First-principles data

Crystal, System, Method, Remark, "Lower bound on log10 of the ratio of uptake rates, Cu(111) to HfO2, at 150 °C", "Maximum log10 ratio of uptake rates, Cu(111) over HfO2, at 150 °C (upper bound)"
clean (111) surface of copper in comparison with amorphous HfO2 bearing 6.7 OH per square nanometer, "initial uptake of (cyclopentadienyl)tris(dimethylamido)hafnium after the inhibitor (dimethylamino)trimethylsilane (100 Pa; a layer with a one-molecule gap in each cell wherever it stays), P_prec = 10 Pa", transition-state theory on optB88-vdW//r²SCAN+rVV10 (no better than guessing on published processes), "r2SCAN+rVV10 missed its lab check on sticking probabilities; first steps on ideal surfaces, not a film's selectivity; one patch of a glass that a learned potential made; the limits are for a further step that takes 1 s or no time; this approach missed its lab check on selectivity; uptake on Cu(111) may be too high; uptake on HfO2 is rough", -0.1, 4.1